1. Ti6HfV2In3 in No. 65: DFT (r2SCAN) mean atomic volume 17.9 A^3/atom
2. YSeI in No. 59, biaxially strained by -1% in the (001) plane: HSE06+D3 first-shell I bond distance (max.) 3.021 Å, lattice strain perpendicular to the (001) planes 1.355 %
3. InAlO3 in No. 160: DFT-PBEsol E_f -2.35 eV atom⁻¹
4. Rb4Pd2SeS3 in No. 8: hybrid DFT (HSE06) S-wave velocity of the polycrystalline material 1.905 km s⁻¹, θD from the mean sound velocity 209.6 K